Computed values

Within r2SCAN, TiW₄C₅ (R-3m, #166) is found to have a density ρ of 13.68 g cm⁻³, an energy relative to competing phases of 31 meV atom⁻¹, a cohesive energy (E_coh) of 7.78 eV atom⁻¹ and an electronic density of states at the Fermi level N(E_F) of 0.19 per eV per atom. LiNiCrO₄ (Imma, #74) was studied in r2SCAN, where its density ρ equals 4.53 g cm⁻³, its cohesive energy (E_coh) equals 4.84 eV atom⁻¹ and its electronic density of states at the Fermi level N(E_F) equals 0.322 per eV per atom. Within r2SCAN, RbSbF6 (P42/mcm) is found to have a density ρ of 3.64 g cm⁻³, an energy relative to competing phases of 14 meV atom⁻¹ and a cohesive energy (E_coh) of 3.85 eV atom⁻¹. Mn₁₅Ga₃Sb₂ (I4/mmm, #139) was studied in PBE, where its density ρ equals 8.01 g cm⁻³, its energy relative to competing phases equals 40 meV atom⁻¹, its cohesive energy (E_coh) equals 3.60 eV atom⁻¹ and its electronic density of states at the Fermi level N(E_F) equals 0.81 per eV per atom. Ni2Ga5 (R-3m) (no spin) was studied in r2SCAN, where its density ρ equals 7.21 g cm⁻³, its cohesive energy (E_coh) equals 3.58 eV atom⁻¹ and its electronic density of states at the Fermi level N(E_F) equals 0.34 per eV per atom. In the lab, ZnAl2Te4 (I-4) shows a density of 4.95 g/cm³ (defect chalcopyrite, structure assignment uncertain). defect chalcopyrite ZnAl₂Te₄ was studied in r2SCAN, where its density ρ equals 4.81 g cm⁻³, its energy relative to competing phases equals -15 meV atom⁻¹ and its cohesive energy (E_coh) equals 3.11 eV atom⁻¹. Within r2SCAN+rVV10, BaMgTe₂ (I4/mcm, #140) is found to have a density ρ of 5.25 g cm⁻³ and a cohesive energy (E_coh) of 3.79 eV atom⁻¹. When AgCd2GaS4 (Pmn21) is measured, the density is 4.726 g/cm³ (orthorhombic, X-ray density). Within r2SCAN, AgCd₂GaS₄ (Pmn2₁, #31) is found to have a density ρ of 4.70 g cm⁻³, an energy relative to competing phases of -1 meV atom⁻¹ and a cohesive energy (E_coh) of 3.17 eV atom⁻¹. Within r2SCAN, MgAu₃ (Pmmn, #59) is found to have a density ρ of 14.75 g cm⁻³, a cohesive energy (E_coh) of 3.40 eV atom⁻¹ and an electronic density of states at the Fermi level N(E_F) of 0.281 per eV per atom. LaCuCdAs2 (P3m1) was studied in r2SCAN+rVV10, where its density ρ equals 6.76 g cm⁻³ and its cohesive energy (E_coh) equals 3.96 eV atom⁻¹. CrFe₂Ge₃ (Cmmm, #65) was studied in r2SCAN, where its density ρ equals 7.10 g cm⁻³, its energy relative to competing phases equals 39 meV atom⁻¹, its cohesive energy (E_coh) equals 4.07 eV atom⁻¹ and its electronic density of states at the Fermi level N(E_F) equals 0.36 per eV per atom. Within PBE, Cs2NiP2 (Cmcm) is found to have a density ρ of 4.14 g cm⁻³, an energy relative to competing phases of -41 meV atom⁻¹ and a cohesive energy (E_coh) of 3.11 eV atom⁻¹. SmBi2O4Br (P4/mmm) was studied in r2SCAN+rVV10, where its density ρ equals 8.40 g cm⁻³ and its energy relative to competing phases equals -98 meV atom⁻¹. Within r2SCAN+rVV10, AcTe₂S (Cmcm, #63) is found to have a density ρ of 7.03 g cm⁻³, an energy relative to competing phases of -33 meV atom⁻¹, a cohesive energy (E_coh) of 4.48 eV atom⁻¹ and an electronic density of states at the Fermi level N(E_F) of 0.16 per eV per atom. Within r2SCAN+rVV10, BaBeI₄ (P4/nbm, #125) is found to have a density ρ of 4.80 g cm⁻³ and a cohesive energy (E_coh) of 3.29 eV atom⁻¹. Within r2SCAN, La₂CAs (I-42d, #122) is found to have a density ρ of 6.50 g cm⁻³, an energy relative to competing phases of 20 meV atom⁻¹, a cohesive energy (E_coh) of 5.63 eV atom⁻¹ and an electronic density of states at the Fermi level N(E_F) of 0.25 per eV per atom. Within PBE, Rb₄Sn₉ (I4mm, #107) is found to have a density ρ of 4.16 g cm⁻³, an energy relative to competing phases of -50 meV atom⁻¹ and a cohesive energy (E_coh) of 2.66 eV atom⁻¹. In the lab, CaCN2 (R-3m) shows a density of 2.29 g/cm³ (given as specific gravity). CaCN₂ (P3₁21, #152) was studied in r2SCAN, where its density ρ equals 2.35 g cm⁻³, its energy relative to competing phases equals 136 meV atom⁻¹ and its cohesive energy (E_coh) equals 5.71 eV atom⁻¹. Experimentally, AgInS2 (chalcopyrite, I-42d) has a density of 4.97 g/cm³. Within r2SCAN, orthorhombic AgInS₂ is found to have a density ρ of 4.83 g cm⁻³, an energy relative to competing phases of -31 meV atom⁻¹ and a cohesive energy (E_coh) of 3.37 eV atom⁻¹. Ba₂NbMoO₆ (Fm-3m, #225) was studied in r2SCAN+U, where its density ρ equals 6.67 g cm⁻³ and its energy relative to competing phases equals -74 meV atom⁻¹. Within r2SCAN+rVV10, Cs₂LiIrCl₆ (P-3m1, #164) is found to have a density ρ of 4.31 g cm⁻³, an energy relative to competing phases of -44 meV atom⁻¹ and a cohesive energy (E_coh) of 3.62 eV atom⁻¹. Sr4Zn3Ga5 (P-6m2) was studied in r2SCAN, where its density ρ equals 4.88 g cm⁻³ and its cohesive energy (E_coh) equals 2.60 eV atom⁻¹. CaRh₂B₂ (Fddd, #70) was studied in r2SCAN, where its density ρ equals 6.19 g cm⁻³, its energy relative to competing phases equals -39 meV atom⁻¹ and its electronic density of states at the Fermi level N(E_F) equals 0.16 per eV per atom. Within r2SCAN+U, MoIBr2 (Cmcm) is found to have a density ρ of 4.42 g cm⁻³.